NbVW2 (No. 71) by r²SCAN => quadrupole coupling size (V) 2.37 MHz, highest NQR line (V) 0.493 MHz, field gradient Vzz (W) 9.35 ×10²¹ V/m², field gradient's asymmetry (W) 0.92
CsLiBeBr4 (P21/m) by r²SCAN+rVV10 => quadrupole coupling size (Li) 0.013 MHz, highest NQR line (Li) 0.007 MHz, field gradient Vzz (Be) -0.12 ×10²¹ V/m², field gradient's asymmetry (Be) 0.96, quadrupole coupling size (Be) 0.153 MHz, highest NQR line (Be) 0.088 MHz
Hf2Mn3Al (No. 166) by r²SCAN => quadrupole coupling size (Mn) 25.9 MHz, highest NQR line (Mn) 7.45 MHz, field gradient Vzz (Al) -1.01 ×10²¹ V/m², field gradient's asymmetry (Al) 0.13, quadrupole coupling size (Al) 3.58 MHz, highest NQR line (Al) 1.07 MHz
Tl2Cu2TiS4 (No. 132) by r²SCAN => quadrupole coupling size (S) 8.56 MHz, highest NQR line (S) 4.53 MHz
In2CrVO6 (No. 146) by r²SCAN+U => quadrupole coupling size (V) 10.5 MHz, highest NQR line (V) 2.24 MHz
C6H7NO3S (No. 14) by r²SCAN+rVV10 => quadrupole coupling size (S) 1.62 MHz, highest NQR line (S) 0.916 MHz
RbCoPaS3 (No. 63) by r²SCAN => quadrupole coupling size (Co) 63.7 MHz, highest NQR line (Co) 13.3 MHz
ScCoBC (No. 129) by r²SCAN => quadrupole coupling size (Co) 16.1 MHz, highest NQR line (Co) 3.45 MHz, field gradient Vzz (B) -1.83 ×10²¹ V/m², field gradient's asymmetry (B) 0.00, quadrupole coupling size (B) 1.79 MHz, highest NQR line (B) 0.896 MHz